First-principles data

| crystal | space group | case | theory | remark | result |
|---|---|---|---|---|---|
| α-Al2O3 | R-3c | vacancy of O, charge +2, atom: O with 4 Al at 1.87 to 1.97 Å, 2.4 Å from the defect | PBEsol ΔSCF on r2SCAN geometries | such values missed their lab check | O 1s core-level shift relative to the perfect crystal 1.00 eV |
| monoclinic HfO2(001) film on an amorphous SiO2 substrate | - | O atom (bonded to 2 Si at 1.63 to 1.64 Å with an angle of 134°; 5.4 Å from the defect's centre; 3.6 Å into the amorphous SiO2 from the interface) at an O vacancy (charge 0; 0.5 Å into the monoclinic HfO2 from the interface) in a stack | r2SCAN ΔSCF on HSE06 geometries | atoms' shifts narrowly missed their lab check; one small model of the interface | O 1s binding energy shift with respect to the same atom without the defect -0.25 eV |
| amorphous InZnO_x (In/Zn = 1/3) | - | O atom (neighbours Zn at 1.98 Å (which has 4 O), In at 2.12 Å (5 O), In at 2.13 Å (5 O), In at 2.31 Å (6 O)), quenched structure 2, no defects | LAK ΔSCF on r2SCAN geometries | not checked against measurements; a learned potential made the glass | O 1s binding energy relative to the average for oxygen in the defect-free film -0.31 eV |
| InGaZnO4 (amorphous, low density, 5.53 g/cm³) | - | O atom (neighbours Ga at 1.84 Å (which has 4 O), Ga at 1.87 Å (4 O), In at 2.18 Å (6 O)), quenched structure 4, no defects | HSE06 ΔSCF on r2SCAN geometries | not checked against measurements; a learned potential made the glass | O 1s binding energy relative to the average for oxygen in the defect-free film 0.27 eV |
| monoclinic HfO2 | P21/c | Y on Hf's site, charge -1, atom: O with 2 Hf at 1.99 to 2.08 Å and 1 Y at 2.17 Å, 2.2 Å from the defect | HSE06 ΔSCF on r2SCAN geometries | such values missed their lab check | oxygen 1s core-electron binding energy minus its value at the same site in the defect-free lattice -0.60 eV; O 1s XPS chemical shift vs. the mean of all oxygen sites in the defect-free crystal -0.86 eV |
| amorphous HfO2 on an amorphous InGa3Zn2O8 substrate | - | O atom (bonded to 3 Hf at 2.05 to 2.11 Å; 4.0 Å from the defect's centre; 3.9 Å into the amorphous HfO2 from the interface) at an O vacancy (charge +2; 5.8 Å into the amorphous HfO2 from the interface) in a stack | r2SCAN ΔSCF on HSE06 geometries | atoms' shifts narrowly missed their lab check; one small model of the interface | O 1s binding energy shift with respect to the same atom without the defect 0.50 eV |
| SiO2 on Si(001) under 1.5% biaxial tension | - | O atom (bonded to 2 Si at 1.60 to 1.62 Å with an angle of 149°; 4.3 Å from the defect's centre; 4.2 Å into the amorphous SiO2 from the interface) at interstitial H (charge -1; 5.3 Å into the amorphous SiO2 from the interface) in a stack | PBEsol ΔSCF on HSE06 geometries | atoms' shifts narrowly missed their lab check; one small model of the interface | O 1s binding energy shift with respect to the same atom without the defect -0.49 eV; initial-state O 1s binding energy shift relative to the same atom in the defect-free structure -0.50 eV; final-state relaxation contribution to the O 1s BE shift vs. the same atom with no defect 0.01 eV |
| amorphous ZrO2 on an amorphous Al2O3 substrate | - | O atom (bonded to 3 Al at 1.77 to 1.85 Å; 2.4 Å from the defect's centre; 3.7 Å into the amorphous Al2O3 from the interface) at an O vacancy (charge 0; 3.1 Å into the amorphous Al2O3 from the interface) in a stack | PBEsol ΔSCF on HSE06 geometries | atoms' shifts narrowly missed their lab check; one small model of the interface; includes a wider rearrangement of the stack; includes this model's interface dipole | ΔBE(O 1s) vs. the interior mean of defect-free amorphous ZrO2 1.01 eV; O 1s core-level shift in the initial-state approximation, relative to the average for atoms inside the amorphous ZrO2 in the absence of the defect -0.17 eV; total minus initial-state O 1s BE shift, both measured from the mean line inside the amorphous ZrO2 with the defect absent 1.18 eV |
| amorphous GaZnO_x (Ga/Zn = 1/1) | - | O atom (of those within 4 Å) whose 1s level changes most at an O vacancy holding one H (charge +1) | r2SCAN ΔSCF | not checked against measurements; a learned potential made the glass; without the cell's charged background, about 0.2 eV higher per unit of positive charge; some sites include a lasting rearrangement of the glass | O 1s XPS binding-energy shift from the element's mean in the defect-free film (6-site average) 0.34 eV; lowest O 1s core-level shift among 6 sites, relative to the mean O 1s binding energy of the defect-free film 0.06 eV; O 1s chemical shift with respect to the average O 1s binding energy in the defect-free film, highest of 6 sites 0.80 eV |
| SiO2(101) (α-cristobalite, single SiOH: 4.9 nm⁻²) | - | O atom (in C3H8ClOSi; bonded to H and Si; accepting an H bond from O, donating an H bond to O) of the adsorbed product of the step O-Si(nPr)Cl2* + H2O → O-Si(nPr)Cl(OH)* + HCl (earlier: Si(nPr)Cl3 binds at O-H and loses Cl as HCl), adsorbate coverage of 0.61 per nm² | r2SCAN ΔSCF on r2SCAN+rVV10 geometries | not checked against measurements; the product may have lower forms | O 1s chemical shift referenced to the oxygen atom bonded to 2 H in the free H2O molecule -1.64 eV; initial-state term of ΔEB(O 1s) relative to O attached to 2 H in H2O gas 0.59 eV; O 1s BE shift due to final-state effects, referenced to O with 2 bonded H neighbors in H2O vapor -2.23 eV |
| bare Co(0001) | - | O atom (bonded to 3 Co of the surface; one of 3 alike) of reacted O3 (split into 3 × O (on Co)), coverage 1.19 per nm² | RPBE ΔSCF on r2SCAN+rVV10 geometries | not checked against measurements; other products may be lower | O 1s XPS chemical shift referenced to O bonded to O in gas-phase O3, with the work function of the surface without adsorbate added -7.30 eV |
| orthorhombic Hf0.5Zr0.5O2(100) on amorphous SiO2 | - | O atom (bonded to 2 Si at 1.65 Å with an angle of 113°; 1.6 Å into the amorphous SiO2 from the interface) in a stack | HSE06 ΔSCF | atoms' shifts narrowly missed their lab check; one small model of the interface; the alloy is an ordered stand-in; includes this model's interface dipole | ΔEB(O 1s) relative to the average in the orthorhombic Hf0.5Zr0.5O2 interior 1.56 eV |
| amorphous oxide with a metal composition of In:Ga:Zn = 2:2:1 | - | O atom (neighbours Ga at 1.81 Å (which has 4 O), Zn at 2.00 Å (5 O), In at 2.16 Å (5 O); 2.41 Å from the defect) at interstitial H (charge -1; as H on metal; nearest metals Zn at 1.6 Å, In at 2.1 Å, Ga at 2.7 Å, In at 2.8 Å and In at 3.3 Å) | HSE06 ΔSCF on r2SCAN geometries | not checked against measurements; a learned potential made the glass; usually not the lowest form at this charge; includes a lasting rearrangement of the glass; without the cell's charged background, about 0.2 eV higher per unit of positive charge | O 1s binding energy relative to the average for oxygen in the defect-free film -0.70 eV |
| amorphous Al2O3 on β-Ga2O3(-201) | - | mean line of the regular O atoms inside the amorphous Al2O3 in a stack | r2SCAN ΔSCF on HSE06 geometries | one small model of the interface; the glass has partly ordered; includes this model's interface dipole | O 1s binding energy shift with respect to the average peak position within the β-Ga2O3 0.11 eV |
| amorphous InGaZnO4 with an amorphous SiO2 overlayer (model #2) | - | O atom (bonded to 1 Ga at 1.96 Å, 2 Zn at 1.98 to 2.12 Å and 1 In at 2.09 Å; 2.9 Å from the defect's centre; 2.8 Å into the amorphous InGaZnO4 from the interface) at an O vacancy with added 2 F (charge 0; 2.0 Å into the amorphous InGaZnO4 from the interface) in a stack | PBEsol ΔSCF on HSE06 geometries | atoms' shifts narrowly missed their lab check; one small model of the interface | O 1s binding energy shift with respect to the same atom without the defect -0.39 eV; initial-state O 1s binding energy shift relative to the same atom in the defect-free structure -0.35 eV; final-state relaxation contribution to the O 1s BE shift vs. the same atom with no defect -0.04 eV |
| amorphous In-Zn oxide (In:Zn = 1:5) | - | O atom (neighbours Zn at 1.88 Å (which has 4 O), Zn at 1.93 Å (4 O), In at 2.07 Å (5 O); 3.32 Å from the defect) at an O vacancy (charge 0; the missing O was bonded to 3 In; nearest metals In at 1.8 Å, In at 1.9 Å, In at 2.3 Å, Zn at 3.1 Å and Zn at 3.2 Å) | HSE06 ΔSCF on r2SCAN geometries | not checked against measurements; a learned potential made the glass | O 1s binding energy relative to the average for oxygen in the defect-free film -0.56 eV |
| amorphous In-Ga oxide (In:Ga = 3:1) | - | O atom (neighbours Ga at 1.82 Å (which has 4 O), In at 2.06 Å (5 O), In at 2.22 Å (6 O)), defect-free, quenched sample 4 | HSE06 ΔSCF on r2SCAN geometries | not checked against measurements; a learned potential made the glass | O 1s binding energy relative to the average for oxygen in the defect-free film 0.36 eV |
| Ir(111) surface with a 1/4 ML (2×2) oxygen overlayer in fcc hollow sites | - | O atom (bonded to H and O, and to Ir of the surface; donating an H bond to O) of intact adsorbed H2O2, adsorbate coverage of 0.98 per nm² | RPBE ΔSCF on r2SCAN+rVV10 geometries | not checked against measurements; at best metastable, as a reacted form is lower | O 1s core-level shift relative to O bonded to H and O in gas-phase H2O2 (adsorbate-free surface's work function added) -2.24 eV |
| amorphous In-Ga-Zn oxide (In:Ga:Zn = 1:1:4) | - | O atom (neighbours Ga at 1.87 Å (which has 4 O), Zn at 1.98 Å (3 O), Zn at 2.01 Å (5 O), Zn at 2.15 Å (4 O); 2.55 Å from the defect) at an O vacancy holding one H (charge +1; as H on metal; the missing O was bonded to 1 In and 3 Zn; nearest metals Zn at 1.9 Å, Zn at 1.9 Å, Zn at 1.9 Å, In at 2.4 Å and Zn at 3.4 Å) | r2SCAN ΔSCF | not checked against measurements; a learned potential made the glass; without the cell's charged background, about 0.2 eV higher per unit of positive charge | O 1s binding energy relative to the average for oxygen in the defect-free film 0.14 eV |
| Si2N2O on (001) silicon | - | O atom (bonded to 2 Si at 1.61 to 1.66 Å with an angle of 132°; 0.1 Å into the Si from the interface) in a stack | PBEsol ΔSCF on HSE06 geometries | atoms' shifts narrowly missed their lab check; one small model of the interface; includes this model's interface dipole | O 1s chemical shift from the average binding energy in the bulk-like region of the amorphous Si2N2O 0.18 eV; initial-state component of the oxygen 1s chemical shift from the mean peak position inside the amorphous Si2N2O 0.57 eV; final-state contribution to the O 1s core-level shift relative to the mean line inside the amorphous Si2N2O -0.39 eV |
| monoclinic O2Zr | P21/c, monoclinic | Pd-for-Zr substitution (PdZr), charge -2, atom: O with 3 Zr at 2.04 to 2.17 Å, 3.1 Å from the defect | HSE06 ΔSCF on r2SCAN geometries | such values missed their lab check | oxygen 1s core-electron binding energy minus its value at the same site in the defect-free lattice -1.14 eV; O 1s XPS chemical shift vs. the mean of all oxygen sites in the defect-free crystal -0.89 eV |
| amorphous oxide with a metal composition of In:Ga:Zn = 1:3:6 | - | O atom (neighbours Zn at 1.86 Å (which has 4 O), Zn at 1.90 Å (5 O), Zn at 1.92 Å (4 O)), quenched structure 1, no defects | LAK ΔSCF on r2SCAN geometries | not checked against measurements; a learned potential made the glass | O 1s binding energy relative to the average for oxygen in the defect-free film -0.92 eV |
| amorphous oxide with a metal composition of In:Ga:Zn = 1:3:2 | - | O atom (neighbours Ga at 1.83 Å (which has 4 O), Ga at 1.87 Å (4 O), Zn at 1.95 Å (3 O); 3.08 Å from the defect) at interstitial H (charge -1; as H on metal; nearest metals Zn at 1.7 Å, Zn at 1.7 Å, Ga at 2.8 Å, Ga at 3.0 Å and Ga at 3.4 Å) | r2SCAN ΔSCF | not checked against measurements; a learned potential made the glass; usually not the lowest form at this charge; without the cell's charged background, about 0.2 eV higher per unit of positive charge | O 1s binding energy relative to the average for oxygen in the defect-free film 0.27 eV |
| MgO | - | Ga-for-Mg substitution (GaMg), charge -1, atom: O with 5 Mg at 1.95 to 2.11 Å and 1 Ga at 2.32 Å, 2.3 Å from the defect | r2SCAN ΔSCF | such values missed their lab check | O 1s core-level shift relative to the perfect crystal -1.28 eV; initial-state term of ΔEB(O 1s) (defective minus perfect crystal) -0.80 eV; screening contribution to the O 1s binding-energy shift with respect to the pristine crystal -0.48 eV |
| amorphous oxide with a metal composition of In:Ga:Zn = 3:2:1 | - | O atom (neighbours Ga at 1.82 Å (which has 4 O), Zn at 2.05 Å (4 O), Zn at 2.12 Å (5 O), In at 2.18 Å (5 O); 2.57 Å from the defect) at an O vacancy (charge 0; the missing O was bonded to 2 In and 1 Ga; nearest metals In at 1.7 Å, In at 1.8 Å, Ga at 2.4 Å, In at 3.0 Å and Ga at 3.4 Å) | LAK ΔSCF on r2SCAN geometries | not checked against measurements; a learned potential made the glass | O 1s binding energy relative to the average for oxygen in the defect-free film 0.24 eV |
| amorphous In-Ga-Zn oxide (In:Ga:Zn = 3:1:2) | - | O atom (neighbours Zn at 1.97 Å (which has 3 O), Zn at 2.00 Å (4 O), Zn at 2.09 Å (4 O), In at 2.10 Å (5 O); 2.43 Å from the defect) at an O vacancy (charge 0; the missing O was bonded to 2 In and 2 Zn; nearest metals Zn at 1.7 Å, In at 2.0 Å, Zn at 2.3 Å, In at 2.5 Å and In at 3.2 Å) | HSE06 ΔSCF on r2SCAN geometries | not checked against measurements; a learned potential made the glass; it may ionize in a larger cell | O 1s binding energy relative to the average for oxygen in the defect-free film 0.26 eV |
| rutile O2Sn | P42/mnm, tetragonal | vacancy–H complex (V(Sn)–H(i)), charge -3, atom: O with 2 Sn at 1.93 to 1.95 Å, 2.2 Å from the defect | HSE06 ΔSCF on r2SCAN geometries | such values missed their lab check | O 1s core-level shift relative to the perfect crystal -2.65 eV |
| bare hexagonal La2O3(0001) | - | surface O atom (bonded to 3 La; level with the surface's top heavy atom; one of 9 alike) | r2SCAN ΔSCF on r2SCAN+rVV10 geometries | its lab check passed, but had no case like this; the substrate's O line converged slowly; a little less sure, as it converged slowly | O 1s binding energy shift relative to the substrate peak -0.03 eV; O 1s final-state shift vs. the substrate line 0.12 eV |
| film of Hf0.5Zr0.5O2 on SiO2-covered Si(001) | - | O atom (bonded to 1 Zr at 2.01 Å and 2 Hf at 2.05 to 2.21 Å; 4.6 Å into the amorphous Hf0.5Zr0.5O2 from the SiO2/Hf0.5Zr0.5O2 interface nearest the channel's upper face) in a stack | r2SCAN ΔSCF on HSE06 geometries | atoms' shifts narrowly missed their lab check; one small model of the interface; a final state kept from drawing electrons into an empty level; includes this model's interface dipole | O 1s core-level shift (CLS) from the average BE inside the amorphous SiO2 covering the channel's upper face -1.18 eV |
| W(110) (clean surface) | - | O atom (in C6H15O3Si; bonded to C and Si) of reacted Si(OEt)4 (split into C6H15O3Si (on W) and C2H5O (on W)), adsorbate coverage of 0.88 per nm² | RPBE ΔSCF on r2SCAN+rVV10 geometries | not checked against measurements; other products may be lower | core-level O 1s binding-energy shift (relative to O bonded to C and Si in gaseous Si(OEt)4, after adding the adsorbate-free surface's work function) -0.89 eV |
| pristine TiN(100) | - | O atom (bonded to C and Si, and to Ti of the surface) of intact adsorbed SiMe3(OMe), adsorbate coverage of 0.86 per nm² | PBEsol ΔSCF on r2SCAN+rVV10 geometries | not checked against measurements; the hole is probably overscreened in this small cell | core-level O 1s binding-energy shift (relative to O bonded to C and Si in gaseous SiMe3(OMe), after adding the adsorbate-free surface's work function) -0.79 eV |
| HfO2/SiO2 bilayer on (001)-oriented Si0.75Ge0.25 epitaxially strained to the Si lattice | - | O atom (bonded to 2 Si at 1.63 to 1.67 Å with an angle of 141°; 3.4 Å from the defect's centre; 1.0 Å into the amorphous SiO2 from the Si0.75Ge0.25/SiO2 interface at the channel's upper face) at a Si dangling bond (backed by two Si and one Ge) (charge 0; spin moment 1 μB; 0.5 Å into the Si0.75Ge0.25 from the Si0.75Ge0.25/SiO2 interface at the channel's upper face) in a stack | HSE06 ΔSCF | atoms' shifts narrowly missed their lab check; one small model of the interface; the alloy is an ordered stand-in; the mean of any spin-split line | ΔBE of O 1s (reference: mean line inside the a-SiO2 on top of the channel, defect absent) -0.70 eV |